Simulation summary

| crystal | symmetry | theory | N(E_F) [per eV per atom] |
|---|---|---|---|
| Ca3 P2 Zn4 | P-62m | r2SCAN meta-GGA | 0.15 |
| Y3Mg2Zn | P4/mmm | r2SCAN meta-GGA | 0.81 |
| Au8 Nb1 | I4/mmm | r2SCAN meta-GGA | 0.54 |
| Mo3Cr | Cmmm | r2SCAN meta-GGA | 0.33 |
| N4 Sc3 Ta1 | Cmmm | r2SCAN meta-GGA | 0.21 |
| Fe3 O15 Sr5 W2 | I4/m | r²SCAN+U | 0.11 |
| Al1 La2 Pt6 | P-3m1 | r2SCAN meta-GGA | 0.27 |
| Ba2 Bi1 Sb1 Se5 | Cmc2_1 | r²SCAN+rVV10 | 0.016 |
| SrPtGa2Ge | Imm2 | r2SCAN meta-GGA | 0.33 |
| Mg3Au2Ga | P4/mmm | r2SCAN meta-GGA | 0.26 |
| O5 Rb5 U1 | C2/m | r²SCAN+U | 0.12 |
| Rh7 Sc4 Sn6 | Im-3m | r2SCAN meta-GGA | 0.45 |
| GdIr3B2 | P6/mmm | r2SCAN meta-GGA | 0.14 |
| Ge1 Hg1 Sb2 | I-42d | r²SCAN+rVV10 | 0.024 |
| Cu2 La1 Mg4 | P4_2/mnm | r2SCAN meta-GGA | 0.47 |
| Ba4 Si3 Zn1 | Pmm2 | r2SCAN meta-GGA | 0.28 |
| Al2 Mg1 Rh4 Y1 | P4/mmm | r2SCAN meta-GGA | 0.23 |
| C2 Ga1 Se1 Ti4 | P-6m2 | r2SCAN meta-GGA | 0.26 |
| Al1 Ru2 Y2 | Cmce | r2SCAN meta-GGA | 0.64 |
| ordered SrGa2.5Al1.5 | P-4m2 | r2SCAN meta-GGA | 0.20 |
| Ga1 Pt4 Ti1 Zn2 | P4/mmm | r2SCAN meta-GGA | 0.32 |
| Ba1 Sr2 Zn4 | Immm | r2SCAN meta-GGA | 0.83 |
| Cr3 P4 Rh1 | Pm | r2SCAN meta-GGA | 0.48 |
| Am1 Au1 Ra1 Se3 | Cmcm | r²SCAN+rVV10 | 0.57 |